DFT results

AlRu₃Hf₂ [P4/mmm], Mössbauer hyperfine parameters of 99Ru; DFT-r2SCAN; average isomer shift relative to Ru metal -0.22 mm/s
PuPaCsO₆ [Imma]; r2SCAN shifted to the HSE06 gap; a-axis refractive index at 589 nm 2.30; real part of the refractive index for E ∥ b at 589 nm 2.09; refractive index along the c axis at 589 nm 2.15
Mn₄VNb₃ [P4/mmm]; DFT-r2SCAN; V–Mn nearest-neighbor distance 2.60 Å; Nb–Mn nearest-neighbor distance 2.63 Å
AlZn₂Sr₃ [Pnma]; DFT-r2SCAN; mean atoms-in-molecules (AIM) charge on Sr 1.24 e; mean atoms-in-molecules (AIM) charge on Zn -1.58 e; mean atoms-in-molecules (AIM) charge on Al -0.56 e